We ran r²SCAN on the Mo-Ni compound MoNi₃ (R3̄m, #166) and found that its net magnetic moment μ is 0.4 Bohr magnetons per atom. We ran HSE06 on Hf2CSb (P63/mmc) and found that its K0 is 156 GPa. We ran mBEEF on the lead tin zinc selenide PbSnZn₂Se₄ (R3m, #160) (remark: doubtful: it includes the strain energy of another functional's geometry) and found that its formation enthalpy is -0.3 eV per atom. We ran LAK on Sn3O4 (P21/c) (-1.5% uniaxial strain along [001]) and found that its hole effective mass (harmonic mean over directions) is 2.445 m₀.